Task: estimate the VASP (PBEsol) result for InP:Ge ([Ge] = 1×10¹⁷ cm⁻³, ε = +0.32%) (remark: the next with an even envelope).
Answer: next-level splitting 13.5 meV

Q: What does DFT-r2SCAN give for the (112) surface of BaAg2Ge2 (I4/mmm)?
A: The work function φ is 3.65 eV.

Q: What does DFT-r2SCAN give for La2Al3Ge4 (Cmce)?
A: The average volume per atom is 20.8 A^3/atom.

Task: estimate the DFT-r2SCAN result for CsF6KMg2 (P-6m2, no. 187).
Answer: E_form -3.47 eV per atom

Q: What does DFT-r2SCAN give for Nb4FeP (P4/mcc)?
A: The largest site-resolved magnetic moment is 1.83 μ_B, the Js is 0.16 T, the magnitude of the spin polarization at the Fermi level is 1 % and the energy advantage of parallel spin alignment over the best alternative arrangement is 17 meV per magnetic atom.

Task: estimate the HSE06+D3 result for GaCl (gallium monochloride) (C2/m, no. 12).
Answer: theoretical band-gap energy 1.24 eV

Q: What does r²SCAN+rVV10 give for the (100) facet of Ca2Cl13Cs5Sn2 (I4mm, no. 107)?
A: The surface energy γ is 0.22 J m-2.

Q: What does DFT-r2SCAN give for As3Rh6SmZn (P-6m2, no. 187) (remark: 4f moments left out)?
A: The magnetic moment is 0.00 μB per atom.

Task: estimate the DFT-PBE result for AuS2Ti (P-6m2, no. 187).
Answer: crystal density 6.69 g cm⁻³, energy relative to competing phases 46 meV per atom, atomization energy per atom 4.54 eV per atom and density of states at the Fermi level 0.21 per eV per atom

Task: estimate the DFT-r2SCAN result for a 1% compressively strained H–Si5–H film with a sheet electron concentration of 1.5 × 10¹³ cm⁻².
Answer: electric-field-induced change in Eg -57 meV

Task: estimate the DFT-r2SCAN result for the (100) facet of BCuPt3 (Pm-3m, no. 221).
Answer: work function φ 5.50 eV

Q: What does r²SCAN+rVV10 give for YRhTe (F-43m)?
A: The E_form is -1.25 eV per atom.

Q: What does DFT-r2SCAN give for Si: the Si(001) surface with 1 Cl and 2 F added, and 1 Si removed, structure 5e0a46?
A: The E − E_initial is -0.08 eV.

Task: estimate the r²SCAN+rVV10 result for the (101) facet of IrLa2Ru (I4/mmm, no. 139).
Answer: surface energy γ 1.04 J m-2

Q: What does a learned potential, on slabs that it relaxed and DFT didn't give for ErO3PbTl (Pnma, no. 62)?
A: The area-weighted surface energy of the Wulff shape (MLIP-relaxed slabs, no DFT relaxation) is 0.65 J m-2, the area fraction of the dominant facet family in the Wulff shape (MLIP-relaxed slabs, no DFT relaxation) is 57 %, the equilibrium morphology flatness from MLFF-optimised slabs without DFT re-optimisation is 1.04, the elongation of the Wulff polyhedron based on surface slabs relaxed by a machine-learned force field instead of DFT is 1.3 and the ECS sphericity from MLFF-relaxed slabs without DFT relaxation is 0.89.

Task: estimate the DFT-r2SCAN result for cubic Pb2ScNbO6 (Fm-3m).
Answer: magnetic moment 0.00 μB per atom

Task: estimate the VASP (PBE+U) result for Ag(100)|MgO|NiO|NiO.
Answer: surface work function 3.58 eV, E_ord 50.5 meV and ideal work of adhesion 0.373 J m-2

Q: What does DFT-r2SCAN give for LiGaO2 (lithium gallate) (Fd-3m, no. 227)?
A: The magnetic moment is 0.00 μB per atom.

Q: What does learned potential, on a structure that it relaxed and DFT didn't give for the (112) facet of PPd5Sb (P4/mmm, no. 123)?
A: The adsorption energy of atomic carbon with the structure optimized and evaluated by a machine-learning potential is 3.34 eV, the CH3 adsorption energy from relaxation with a machine-learned potential is 0.79 eV and the carbon adsorption energy minus CH3 adsorption energy, relaxed and evaluated with a machine-learning interatomic potential is 2.55 eV.

Task: estimate the band alignment (HSE06, as a correction to r²SCAN+rVV10) result for the (010) facet of F4InLi (Pbcn, no. 60) (against: InP).
Answer: conduction-band discontinuity with respect to InP (HSE06 hybrid functional, lowest-energy surface) 0.22 eV, HSE06 hole injection barrier from InP at the lowest-energy surface 5.05 eV and minimum band offset relative to InP (HSE06) 0.22 eV

Task: estimate the optB86b-vdW result for Cl2O3Si2 (C2, no. 5).
Answer: E_form -2.32 eV per atom

Task: estimate the DFT-r2SCAN result for Ge7Nb10 (P-31m, no. 162).
Answer: theoretical band-gap energy 0.00 eV

Task: estimate the VASP (PBEsol with hybrid band edges) result for CuGaSe2, doped with 10^19 cm⁻³ Li, grown at 350 °C with anion share 1 and copper share 1 and 10^0 bar of hydrogen.
Answer: log10 p (cm^-3) 16.41, log10(compensating charge concentration [cm^-3]) 18.75 and solute supersaturation Δμ -0.329 eV

Task: estimate the r²SCAN+rVV10 result for the (103) surface of ThCr2Si2-type BaPd2As2 (I4/mmm).
Answer: work function φ 3.50 eV